- Ga3Al3Mn2 (space group C222), -1.2% isotropic strain within the (001) plane: PET-OMat-S (machine-learned potential) volume 14.1 Å^3/atom
- NiPt7 (space group Fm-3m), uniaxial strain ∥ [111]: -2%: HSE (remark: doubtful) volume 14.8 Å^3/atom
- PbBeNa2P2 (space group P3m1): GGA-PBEsol volume 21.6 Å^3/atom
- Cr3Ta2C2N3 (space group P3m1), -0.75% isotropic strain within the (0001) plane: SCAN+rVV10 volume 9.1 Å^3/atom